Calculated properties

With BEEF-vdW on rev-vdW-DF2 geometries, we obtain for an ordered monolayer of the alcohol C10H5F17O (R-OH → RO* + H*, R = 1H,1H,2H,2H-perfluorodecyl, H* on a surface anion) on uncoated Cu<sub>2</sub>O(111) substrate (remark: not checked against measurements; a non-stoichiometric surface may be more stable; a small difference, which magnifies errors; at one density or more, protons moved, so the layer isn't quite the equation's product; at one density or more, includes a rearrangement of the surface) a reaction energy per added molecule (on going from 2.15 to 3.23 per nm², negative if favourable) of -2.3 eV.

Calculations on SiCl adsorbed on Ir(111) with r2SCAN+rVV10//rev-vdW-DF2 (remark: the same calculation in rev-vdW-DF2 missed its lab check) yield a formation energy (against SiH4(g), HCl(g) and H2(g)) of -3.35 eV.

Calculations on carbon at an interstitial site in Mo (molybdenum) (space group No. 229) (in equilibrium with CH<sub>4</sub> and H<sub>2</sub> at 1 bar each, compound phases excluded) with r2SCAN+rVV10 on rescaled r2SCAN geometries (remark: the same calculation in r2SCAN missed its lab check on heats of solution) yield a log10 of the solubility in C atoms per host atom (100 °C) of -25.2, a log10 of the solubility in C atoms per host atom (400 °C) of -11.5 and a log10 of the solubility in C atoms per host atom (800 °C) of -4.8.

With HSE06 ΔSCF on r2SCAN+rVV10 geometries, we obtain for an Al atom (bonded to 3 C, and to O of the surface) of intact adsorbed AlEt3 on bare amorphous InGaZnO4 (coverage 0.86 per nm²) (remark: not checked against measurements; one small patch, and a learned potential made the glass; at best metastable, as a reacted form is lower) a core-level Al 2p3/2 binding-energy shift (relative to Al bonded to 3 C in gaseous AlEt3) of -0.19 eV.

Calculations on an oxygen vacancy adjacent to a silicon vacancy in alpha-quartz silica (total magnetic moment 0 μB for q = +2 and 1 μB for q = +1, metastable configuration at q = +1) with DFT-r2SCAN (remark: one charge is never the lowest (negative U); an unsure charge correction; such values missed their lab check) yield a relaxation energy (charge +2, from the geometry of charge +1) of 1.85 eV, a Huang Rhys factor (charge +2, from the geometry of charge +1) of 50, an effective phonon energy (charge +2, along the +2/+1 configuration coordinate) of 32 meV, a relaxation energy (charge +1, from the geometry of charge +2) of 2.54 eV, a Huang Rhys factor (charge +1, from the geometry of charge +2) of 50 and an effective phonon energy (charge +1, along the +2/+1 configuration coordinate) of 47 meV.

Calculations on Si on In's site next to interstitial O in bixbyite In2O3 (space group Ia-3) (charge +2, spin 1/2, on the In site with 6 O at a mean 2.19 Å, about C1 symmetry, nucleus: Si with 6 O at 1.73 to 1.92 Å, part of the defect, 1.87 Å from the atom with the most spin) with DFT-HSE06 (remark: the isotropic part lacks core polarization) yield an isotropic ²⁹Si hyperfine coupling a of 13.2 MHz and an axial ²⁹Si hyperfine coupling b (A∥ = a + 2b) of -0.39 MHz.

With r2SCAN+rVV10, we obtain for a Ga dangling bond (backed by two As and one O) near the interface of Al2O3 on Ga-terminated GaAs(001) (0.5 Å into the GaAs from interface 2, the lower cation-terminated (001) face of GaAs against Al2O3, total charge 0, reaction: Ga• + H2O → Ga-OH + H) (remark: one path at one site in one model; the released atom ends up bonded, not free; the products have a lower arrangement; not checked against measurements) an energy of the final state relative to the neutral dangling bond alone and H2O in the gas of -0.32 eV.

With DFT-HSE06, we obtain for B_Te in free-standing monolayer 2H-MoTe<sub>2</sub> (remark: such sites, shapes and spins missed their lab check) a net spin moment (charge -1) of 0.0 μB, a distance from the B atom to its nearest neighbour, Mo (charge -1) of 2.15 Å and a Bader charge of the B atom (charge -1) of -0.42 e.

Calculations on parallel-stacked bilayer BN sliding from the Ab Bc to the Ab Ca configuration (ε<sub>xx</sub> = ε<sub>yy</sub> = +2%, atomic planes listed from the bottom, A/B/C for anions and a/b/c for cations) with DFT (LDA) (remark: the same calculation in r2SCAN+rVV10 missed its lab check) yield a width of a shear domain wall (Frenkel-Kontorova model) of 6.26 nm.

With DFT-r2SCAN, we obtain for N migration by the interstitial mechanism in Zr (space group P63/mmc) (remark: this method missed its lab check on diffusivities) a migration barrier for diffusion in three dimensions (without zero-point energy) of 2.45 eV and a migration barrier for diffusion in three dimensions (with zero-point energy) of 2.44 eV.

With r2SCAN-D4//ωB97X-D3(BJ), we obtain for gaseous Ti(NH2)2(NMe2) (name: diamido(dimethylamido)titanium) (remark: not checked against measurements) a vertical ionization energy of 5.95 eV and an adiabatic ionization energy of 5.87 eV.

Calculations on a substitutional tin impurity at the titanium site in TiSi<sub>2</sub> (titanium disilicide) (space group No. 70) (lattice parameters ordered a < b < c) with r2SCAN + defect scattering theory (remark: not checked against measurements) yield a residual resistivity in the dilute limit (averaged over directions) of 36.1 μΩ cm per at.%, a residual resistivity in the dilute limit (along a) of 37.2 μΩ cm per at.%, a residual resistivity in the dilute limit (along b) of 34.8 μΩ cm per at.% and a residual resistivity in the dilute limit (along c) of 36.4 μΩ cm per at.%.

Calculations on the gas-phase reaction Al(CH3)3 + Si(O)(OSiH3)3 → Al(CH2)(CH3)2 + Si(OH)(OSiH3)3 (second reactant: a molecular model of a non-bridging oxygen, which is an Si-O radical; surface modeled: silica) with r2SCAN-D4//ωB97X-D3(BJ) (remark: not checked against measurements; the pair has a much lower bound form, so the molecule may stay on the site instead) yield a reaction enthalpy at 298 K of -96.7 kJ/mol.

Calculations on the reaction Ta((CH3)3CN)(N(CH3)2)(NH2)* + H* → Ta((CH3)3CN)(NH2)* + HN(CH3)2* on N-terminated ε-TaN(10-11) with harmonic transition-state theory on RPBE//rev-vdW-DF2 (remark: the saddle is only one stage's, and another may be higher; a much lower path may exist; DFT didn't follow the whole path) yield a log10 of the forward rate constant in s⁻¹ (200 °C, per site at unit coverages) of -9.9, a log10 of the forward rate constant in s⁻¹ (300 °C, per site at unit coverages) of -6.0, a log10 of the forward rate constant in s⁻¹ (400 °C, per site at unit coverages) of -3.2 and a log10 of the backward rate constant in s⁻¹ (300 °C, per site at unit coverages) of -0.4.

With DFT (LDA), we obtain for Gd-substituted Pbca ZrO<sub>2</sub> (antipolar orthorhombic), Gd/(all cations) = 6.25%, compensating O vacancy site fraction = 1.56% (-3% biaxial strain relative to the polar phase's (111) plane, lowest-energy orientation for this phase, one Zr<sub>30</sub>Gd<sub>2</sub>O<sub>63</sub> SQS cell) (remark: not checked against measurements) a shortest edge of the pseudocubic cell of 4.972 Å, a middle edge of the pseudocubic cell of 5.025 Å and a longest edge of the pseudocubic cell of 5.163 Å.

With r2SCAN with spin–orbit coupling + Boltzmann transport with a constant relaxation time, we obtain for PtLaSi<sub>2</sub> (space group No. 63) (r2SCAN cell and atomic positions, with b > a > c) (remark: the same calculation in r2SCAN missed its lab check on Hall coefficients for a constant mean free path; so anisotropic that a polycrystal's value can lie far from the mean) an ordinary weak-field Hall coefficient at 295 K (negative if electron-like) (field along a) of 2.39 ×10⁻¹⁰ m³/C, an ordinary weak-field Hall coefficient at 295 K (negative if electron-like) (field along b) of -0.007 ×10⁻¹⁰ m³/C, an ordinary weak-field Hall coefficient at 295 K (negative if electron-like) (field along c) of 2.90 ×10⁻¹⁰ m³/C and an ordinary weak-field Hall coefficient at 295 K (negative if electron-like) (averaged over directions) of 1.76 ×10⁻¹⁰ m³/C.

With PBE0-D3(BJ)//ωB97X-D3(BJ), we obtain for the gas-phase dissociation MoCpH(CO)3 → MoCp(CO)3 + H (remark: not checked against measurements) a bond dissociation energy at 0 K of 2.77 eV.

With PBE0-D3(BJ)//ωB97X-D3(BJ), we obtain for the gas-phase dissociative ionization e⁻ + Mo(NtBu)(NH2) → Mo(NtBu) + NH2⁺ + 2 e⁻ (remark: not checked against measurements; a ground state's spin is unsure) a thermochemical threshold energy at 0 K of 15.28 eV.

With r2SCAN+rVV10 on r2SCAN geometries, we obtain for an extra Cs atom in organosilicate glass (SiCOH) with two methyl groups to three Si (charge +1, mean over cells) (remark: not checked against measurements; the glass is a bond-switching model) a barrier to migrate 10 Å from its lowest site of 0.94 eV.

With r2SCAN-D4//ωB97X-D3(BJ), we obtain for the gas-phase dissociative ionization e⁻ + SiMe2(NCO) → SiMe(NCO)⁺ + CH3 + 2 e⁻ (remark: not checked against measurements) a thermochemical threshold energy at 0 K of 10.55 eV.

Calculations on polar o-HfO<sub>2</sub> with 3.12% of the cations replaced by Mg and 1.56% of the O sites left vacant as compensation (-2% biaxial strain relative to the polar phase's (001) plane, lowest-energy orientation for this phase, one Hf<sub>31</sub>MgO<sub>63</sub> SQS cell) with DFT-PBEsol (remark: not checked against measurements) yield an energy relative to the polar Pca21 film of -24.4 meV per formula unit.

Calculations on Ni(PF<sub>3</sub>)<sub>4</sub> on Ni-terminated δ-Ni<sub>2</sub>Si(100), indexed with b < a < c with optB88-vdW//rev-vdW-DF2 (remark: the same calculation in rev-vdW-DF2 missed its lab check on binding energies; some starts fell apart, so it may be short-lived) yield a harmonic free energy of adsorption at 10 Pa (200 °C) of 0.60 eV, a harmonic free energy of adsorption at 10 Pa (300 °C) of 0.88 eV and a harmonic free energy of adsorption at 10 Pa (400 °C) of 1.15 eV.

With r2SCAN+rVV10, we obtain for polar o-ZrO<sub>2</sub> with 18.8% of the cations replaced by Al and 4.69% of the O sites left vacant as compensation (no applied stress, one SQS realization with cell contents Zr<sub>26</sub>Al<sub>6</sub>O<sub>61</sub>) (remark: the polar phase is strongly distorted) a volume per cation site of 32.96 Å³ and a mean polar displacement of the anions from their fluorite sites of 0.178 Å.

With ωB97M-V//ωB97X-D3(BJ), we obtain for gaseous [InBr3]2 (name: indium tribromide dimer) a change in the cation's energy on relaxing from the neutral's geometry (the cation is rearranged) of -1.09 eV and a change in the anion's energy on relaxing from the neutral's geometry of -1.41 eV.